When Na3TlNp2Te6 (C2/m) is calculated with r²SCAN+rVV10, the energy of formation is -1.05 eV per atom.
When tetragonal In1 Ir2 Si2 (I4/mmm, No. 139) is calculated with DFT-r2SCAN (remark: metallic, and in good metals electrons carry most of the heat), the bulk over shear modulus is 5.62, the longitudinal sound speed is 4.22 km/s, the transverse sound speed is 1.60 km/s, the mean sound speed is 1.82 km/s, the Debye temperature is 215 K and the minimum lattice thermal conductivity is 0.65 W/(m K).
We ran r²SCAN+rVV10 on triclinic C26H24MnN6O2S2 (P-1, No. 2) and found that its elastic constant (C45) is 2.6 GPa, its elastic constant (C46) is 2.1 GPa and its elastic constant (C56) is 3.8 GPa.
We ran DFT-r2SCAN on orthorhombic B10 Rh1 Th2 (Pbam, No. 55) and found that its plasma frequency is 3.45 eV, its rms Fermi velocity is 5.34 ×10⁵ m/s, its resistivity times mean free path is 23.0 ×10⁻¹⁶ Ω m², its lowest plasma frequency is 2.73 eV, its highest plasma frequency is 4.16 eV and its resistivity times mean free path along best axis is 16.3 ×10⁻¹⁶ Ω m².
We ran DFT-r2SCAN on Nd2NCl2F (Ibam) and found that its mean Bader basin volume (Nd) is 18.0 Å³, its mean Bader basin volume (N) is 14.2 Å³, its mean Bader basin volume (Cl) is 26.7 Å³ and its mean Bader basin volume (F) is 12.4 Å³.
We ran DFT-r2SCAN on Pr2Nb2O7Cl2 (C2/m) and found that its hole mass (along b) is 1.2 m_e, its hole mass (at 11° from a) is 4.5 m_e and its hole mass (at 11° from the normal to the ab plane) is 17 m_e.
When monoclinic Cs1 P2 S7 Sc1 (C2, No. 5) is calculated with r²SCAN+rVV10, the quadrupole coupling size (Sc) is 5.04 MHz, the highest NQR line (Sc) is 1.03 MHz, the field gradient Vzz (P) is 3.34 ×10²¹ V/m² and the field gradient's asymmetry (P) is 0.17.
When metavariscite-type InPO4·2H2O is calculated with DFT-r2SCAN, the field gradient Vzz (In) is -2.67 ×10²¹ V/m², the field gradient's asymmetry (In) is 0.65, the quadrupole coupling size (In) is 49.8 MHz, the highest NQR line (In) is 8.00 MHz, the field gradient Vzz (P) is -0.192 ×10²¹ V/m² and the field gradient's asymmetry (P) is 0.85.